Calculated properties

formula & space group & case & method & remark & result \\
\hline
Mn$_{2}$CoAl & F-43m & gallium replacing manganese ($\mathrm{Ga_{Mn}}$) (next to 4 Co and 4 Mn), 1 in 16 & vdW-DF-cx & doubtful: the moment doesn't fit the electron count, so bands are partly filled on this k-mesh & total magnetic moment per cell 51.85 μ_B; largest local magnetic moment (spin contribution) 2.916 μ_B \\
L12 Pd$_{3}$Sn & Pm-3m & manganese replacing tin ($\mathrm{Mn_{Sn}}$), 1 in 8 & optB86b-vdW & doubtful: the moment doesn't fit the electron count, so bands are partly filled on this k-mesh & total magnetic moment per cell 5.236 μ_B; largest local magnetic moment (spin contribution) 3.994 μ_B \\
MgAl2Se4 & P-42m & neutral Mg vacancy, 28-atom cell & r2SCAN meta-GGA & - & total magnetic moment per cell 2 μ_B; largest local magnetic moment (spin contribution) 0.307 μ_B \\
YSc2AlO6 & R3 & neutral Al vacancy, 40-atom cell & r2SCAN+D3(BJ)-ATM & - & total magnetic moment per cell 3 μ_B; largest local magnetic moment (spin contribution) 0.598 μ_B \\
stannite CZGS & - & cobalt replacing zinc ($\mathrm{Co_{Zn}}$), 1 in 4 & r2SCAN meta-GGA & - & total magnetic moment per cell 3 μ_B; largest local magnetic moment (spin contribution) 2.315 μ_B \\
A-site-ordered spinel CuInCr$_{4}$S$_{8}$ & - & arsenic replacing sulfur ($\mathrm{As_{S}}$) (next to 3 Cr and 1 In), 1 in 16 & r2SCAN meta-GGA & - & total magnetic moment per cell 23 μ_B; largest local magnetic moment (spin contribution) 2.922 μ_B \\
NaCNS & Pnma & phosphorus replacing sulfur ($\mathrm{P_{S}}$), 1 in 8 & DFT (PBEsol) & - & total magnetic moment per cell 1 μ_B; largest local magnetic moment (spin contribution) 0.185 μ_B \\
V$_{4}$HfTiO$_{10}$ & Amm2 & nitrogen replacing oxygen ($\mathrm{N_{O}}$) (next to 1 Hf and 2 V), 1 in 30 & r2SCAN meta-GGA & - & total magnetic moment per cell 23 μ_B; largest local magnetic moment (spin contribution) 1.608 μ_B \\
D022 VPd$_{3}$ & - & lithium replacing palladium ($\mathrm{Li_{Pd}}$) (site 2 of 2), 1 in 24 & HSE06 hybrid DFT & doubtful & total magnetic moment per cell 18.48 μ_B \\
magnesium dioxide & Pa-3 & manganese replacing magnesium ($\mathrm{Mn_{Mg}}$), 1 in 16 & r2SCAN+rVV10 & - & total magnetic moment per cell 5 μ_B; largest local magnetic moment (spin contribution) 4.324 μ_B \\
CuP$_{2}$O$_{4}$H$_{4}$ & P2$_{1}$/c & silicon replacing phosphorus ($\mathrm{Si_{P}}$), 25% Si & rVV10 & - & total magnetic moment per cell 0.998 μ_B; largest local magnetic moment (spin contribution) 0.617 μ_B \\
lime (calcia) & - & germanium replacing oxygen ($\mathrm{Ge_{O}}$), 6.25% Ge & r2SCAN meta-GGA & - & total magnetic moment per cell 2 μ_B; largest local magnetic moment (spin contribution) 0.849 μ_B \\
Ga$_{4}$Te$_{2}$SeS & - & neutral gallium monovacancy ($\mathrm{V_{Ga}}$) (site 7 of 8) in a sheet, 32-atom cell & r2SCAN+D3(BJ) & doubtful & total magnetic moment per cell 0.333 μ_B; largest local magnetic moment (spin contribution) 0.079 μ_B \\
Na$_{2}$Li$_{2}$SrP$_{2}$ & R-3m & nickel replacing lithium ($\mathrm{Ni_{Li}}$), 1 in 14 & RS-DDH & - & total magnetic moment per cell 1 μ_B; largest local magnetic moment (spin contribution) 0.892 μ_B \\
wolframite-type nickel(II) molybdate & - & gold replacing nickel ($\mathrm{Au_{Ni}}$), 1 in 4 & WC & not the ground state; doubtful: the moment doesn't fit the electron count, so bands are partly filled on this k-mesh & total magnetic moment per cell 5.649 μ_B; largest local magnetic moment (spin contribution) 1.494 μ_B \\
β-magnesium molybdate & C2/m & gallium replacing magnesium ($\mathrm{Ga_{Mg}}$) (site 2 of 2), 25% Ga & rSCAN & - & total magnetic moment per cell 1 μ_B; largest local magnetic moment (spin contribution) 0.274 μ_B \\